{"formula": "β-Si₃N₄(0001) (NH₂: 6.0 nm⁻², NH: 6.0 nm⁻²)", "case": "etch step (*N)2(*NH)SiBr + HF(g) + H2O(g) → (*N)2SiBrF···*NH2 + H2O(g) (HF adding across the Si-N back bond (to *NH), with H2O as the proton's relay), cell area 1.50 nm²", "xc": "HSE06-D3(BJ)//r2SCAN+rVV10", "computed electronic gap of the starting thin slab model, counting surface states [eV]": 4.42, "slab HOMO energy vs. vacuum before the reaction step [eV]": -5.16, "position of the slab's lowest empty level prior to reaction, with the vacuum level set to zero [eV]": -0.74}